Computed values

first transition state in the aqueous cleavage of the In-O bond of In(OH)2(H2O)-OSn(OH)3 (a cluster model of an oxide of In, Ga, Zn or Sn, such as IGZO or ITO) by H2O2 (keeping its O-O bond), 3 further explicit waters, etchant at 1 mol/L, a path on which the metal first binds the new group; at this point: In-O forms / ωB97M-V/SMD//B3LYP-D4 / WBI of the In–O bond to the leaving group: 0.38 / intrinsic atomic orbital (IAO) charge on the In center: 1.59 e / IAO-derived partial atomic charge on the O being displaced: -0.87 e / Wiberg bond index (WBI) for the incipient In–O bond: 0.09